Simulation summary

amorphous Al70B25Zr5 oxynitride with 23% N by r²SCAN+rVV10 (remark: a learned potential made the glass) → harmonic specific heat at 100 K 0.220 kJ/(kg K), harmonic specific heat at 150 K 0.384 kJ/(kg K), harmonic specific heat at 200 K 0.531 kJ/(kg K), harmonic specific heat at 250 K 0.655 kJ/(kg K), harmonic specific heat at 300 K 0.756 kJ/(kg K), harmonic specific heat at 400 K 0.902 kJ/(kg K)